Within r2SCAN+rVV10, ZrCO4 in #121 is found to have a formation energy of -2.49 eV/atom.